Simulation summary

LAK predicts that boron substituting for carbon (B(C)) (next to 3 Hf and 3 V) in trigonal Hf₂VC₃ (space group P3̄m1, no. 164) (1-in-12 replacement) has a D(E) averaged from about 0.4 eV below to about 0.4 eV above E_F of 0.301 states/eV per atom.
r2SCAN+SOC predicts that Sc substituting for Hf (14-fold site) in Hf2Pt (space group Fd-3m) (1 in 16) (remark: doubtful: it includes the strain energy of another functional's geometry) has a substitution energy E_sub of -0.36 eV.
HSE06 gives monoclinic In₅S₇ (space group C2/m, no. 12) a D(E) averaged from about 0.4 eV below to about 0.4 eV above E_F of 0.115 states/eV per atom.
HSE06 predicts that a monoclinic Tl₂Cu₂HfSe₄(010) slab (space group C2/m, no. 12) (film thickness 7.7 Å) has a mean distance to the closest neighbouring atom of 2.583 Å, a z_max − z_min of the slab's atomic positions of 6.548 Å and a closest atom–atom distance of 2.368 Å.
PBEsol predicts that tetragonal Mn₂IrRh₂PtAl₂ (space group P4̄m2, no. 115) has a D(E) averaged from about 0.4 eV below to about 0.4 eV above E_F of 0.382 states/eV per atom, a spin polarisation in the vicinity of the Fermi level of 42.62 % and a largest single-site spin moment (m_max) of 3.607 μ_B.
PBEsol predicts that a rhombohedral ScHfP₂(101̄0) slab (space group R3̄m, no. 166) (film thickness 4.2 Å) has a D(E) averaged from about 0.2 eV below to about 0.2 eV above E_F of 0.517 states/eV per atom.
HSE06 predicts that the (110) surface of YAuCuIn (space group F-43m) (7.1 Å film) (remark: doubtful: it includes the strain energy of another functional's geometry) has a surface energy σ of 1.14 J/m2.
PBEsol gives the neutral nickel vacancy (V(Ni)) (12-fold site) in hexagonal LaNi₆Si₄ (space group P6̄m2, no. 187) (vs. pure elements, 33 atoms/cell) a formation enthalpy of 1.66 eV.
r2SCAN predicts that lead substituting for copper (Pb(Cu)) in monoclinic ordered CuInS₁.₅Te₀.₅ (space group C2, no. 5) (1-in-8 replacement) has a unit-cell parameter a of 13.02 Å, a b of 5.778 Å, a unit-cell parameter c of 5.770 Å, an average distance from the dopant site to its 4 nearest neighbors of 2.896 Å and a per-atom volume change ΔV/V_0 of 4.311 %.
PBEsol gives W substituting for Pu in PuGe3 (space group P4/mmm) (1 in 8) (remark: doubtful: the result may have an error that comes from the set-up or the analysis) an average distance from the dopant site to its 12 nearest neighbors of 2.943 Å.
HISS gives bromine substituting for sulfur (Br(S)) (site 2 of 3) in hexagonal BeY₃CrS₇ (space group P6₃, no. 173) (1-in-14 replacement) (remark: not the ground state) a calculated E_gap (HOMO-LUMO) of 2.391 eV, a net μ_spin per cell of 7 μ_B and a largest single-site spin moment (m_max) of 3.556 μ_B.
PBEsol predicts that phosphorus substituting for nitrogen (P(N)) (next to 3 Ta and 3 Ti) in trigonal Ti₂TaW₂N₅ (space group P3m1, no. 156) (1-in-20 replacement) has a substitution energy E_sub of 3.41 eV.